## HfAlC<sub>2</sub> [R-3m], +2% biaxial strain in the (0001) plane
MACE-MPA-0 (machine-learned potential) results
strain energy: 12.96 meV/atom
avg. in-plane stress (+ = tension): 8.981 GPa

## Hf<sub>3</sub>S<sub>4</sub>Se<sub>2</sub> [P-3m1], +0.5% biaxial strain in the (0001) plane
SevenNet-0+D3(BJ) (machine-learned potential) results
strain energy: 0.511 meV/atom
avg. in-plane stress (+ = tension): 0.729 GPa

## WMoO<sub>6</sub> [P4cc], -0.8% biaxial strain in the (001) plane
PBEsol results
strain energy: 0.802 meV/atom
avg. in-plane stress (+ = tension): -1.213 GPa

## Co<sub>2</sub>Al<sub>13</sub>Cd [Amm2], +1% biaxial strain in the (001) plane, other dimensions held
CHGNet 0.3.0 (machine-learned potential) results
remark: doubtful: it relaxed to a cell whose proportions differ from the given one's by over 8%
strain energy: 1.641 meV/atom
avg. in-plane stress (+ = tension): 1.466 GPa